Computed values

formula & case & experimental value & functional & valence band maximum below the vacuum level [eV] \\
\hline
indium phosphide & (110) surface, 10.5 Å film & ionisation energy = 5.68 eV (single crystal, (110) face, photoelectric threshold) & PBE & 5.18 \\
tetragonal germanium dioxide & (100) surface, 11.2 Å film & - & HSE06@PBE & 9.71 \\